A two-dimensional structure of ordered ZrS₁.₅Se₀.₅ (in-plane strain: -0.8%, biaxial) was studied in LDA+SOC (remark: doubtful), where its hole effective mass (harmonic mean over directions) equals 1.592 m_e.
A two-dimensional structure of ZrSe₂ was studied in PET-OMAD-S (machine-learned potential) (remark: without LO-TO splitting), where its ω_max(Γ) equals 256 cm^-1.
Within WC, ordered In₀.₂₅Al₀.₇₅ [Cmmm] is found to have a bulk modulus B of 61 GPa.
WSe3 [P-421m] (-1.6% biaxial strain in the (001) plane) was studied in MACE-MPA-0+D3(BJ) (machine-learned potential) (remark: doubtful: it relaxed to a cell whose proportions differ from the given one's by over 8%), where its volume per atom equals 28.9 Å^3/atom.
Within GGA-PBE, a two-dimensional structure of BiSBr is found to have a lowest zone-center optical phonon frequency (negative if imaginary) of -28.42 cm^-1.
ordered CsCl₀.₈I₀.₂ [P4/mmm] was studied in PET-OMAD-S (machine-learned potential) (remark: without LO-TO splitting), where its ω_max(Γ) equals 145 cm^-1.
Within GGA-PBEsol, BaAl₂ZrO₆ [P4/mmm] is found to have an a-axis lattice constant of 3.734 Å, a unit-cell parameter c of 7.443 Å, a density of 6.057 g cm⁻³ and an average nearest-neighbor distance ⟨dNN⟩ of 1.994 Å.
FeTe [Fm3̄m] was studied in rev-vdW-DF2 (remark: not the ground state), where its density equals 7.734 g cm⁻³, its average nearest-neighbor distance ⟨dNN⟩ equals 2.700 Å, its a-axis lattice constant equals 5.401 Å and its closest interatomic contact involving iron equals 2.700 Å. Experiment gives FeTe (P4/nmm) a density of 6.8 g/cm³.
Within GGA-PBE, TaMo₃N₄ [R3̄m] (P = 12 GPa) is found to have a relative volume variation of -3.397 %.
Co₂ZrSi₂ [I4/mmm] was studied in GGA-PBE, where its volume per atom equals 13.6 Å^3/atom.
CdMnSSe [R3m] (-2% biaxial strain parallel to (0001)) was studied in SevenNet-0 (machine-learned potential), where its total energy per atom referenced to zero strain equals 6.416 meV atom⁻¹ and its average in-plane stress (σxx + σyy)/2 (tensile > 0) equals -2.482 GPa.
Within PET-OMat-S (machine-learned potential), Ti2RhAl [P4/mmm] is found to have a volume per atom of 15.6 Å^3/atom.
Within BLYP, Si5Ge7 [Cm] is found to have a ΔHf of 0.04 eV/atom.
Within DFT-LDA, Sn₂Cd₂Se₃Te [P4/mmm] is found to have a volume per atom of 24.9 Å^3/atom.
Mn₆PbGe [P4/mmm] was studied in revPBE (remark: not the ground state), where its density of electronic states g(E) within roughly 0.2 eV on either side of the Fermi level equals 0.945 states/eV per atom, its spin polarization near the Fermi level equals -29.31 % and its highest spin moment of any atom equals 2.368 Bohr magnetons.
Within PET-OMat-S (machine-learned potential), AlP [Pa-3] is found to have a lowest zone-center optical phonon frequency (negative if imaginary) of 130.6 cm^-1.